Calculated properties

formula	space group	system	method	remark	result	experimental value
SnV<sub>4</sub>CGe<sub>4</sub>	I-4m2	-	BEEF-vdW	-	calculated band gap 0.00 eV	-
CaSn<sub>2</sub>S<sub>3</sub>	I4/mmm	-	GGA-PBEsol	-	formation energy -1.03 eV/atom	-
C<sub>12</sub>H<sub>14</sub>N<sub>2</sub>O<sub>2</sub>Se<sub>4</sub>	P2<sub>1</sub>/c	-	r²SCAN+D3(BJ)	-	calculated smallest direct gap 1.128 eV	-
Pd<sub>4</sub>In<sub>2</sub>SnSb	Pm	-	HSE06	-	density of states within about 0.2 eV of the Fermi level 0.237 states/eV per atom	-
TiW7	P4/mmm	-	PBEsol+DMFT	-	largest lasting moment of a d shell in the paramagnet 0.071 μB; largest instantaneous moment of a d shell 1.584 μB; mass enhancement of the quasiparticles 1.018	-
rutile iridium(IV) oxide	-	-	GGA-PBEsol	-	formation energy -0.88 eV/atom	formation enthalpy = -241.5 kJ/mol (298 K)
L10 MnPd	-	-	GGA-PBEsol	not the ground state; without LO-TO splitting	highest zone-center phonon frequency 222 cm-1	-
TiCu2Al	Fm-3m	-1.2% biaxial strain in the (111) plane	EAM (force field)	-	energy relative to the unstrained cell 2.258 meV/atom; mean in-plane stress, positive in tension -2.123 GPa	-